formula & space group & functional & formation energy of a 5 nm particle, from slabs that a learned potential alone relaxed [eV per atom] \\
\hline
BaCu2Al & R-3m & r2SCAN, with faces that PET-OMat relaxed and DFT didn't & -0.102 \\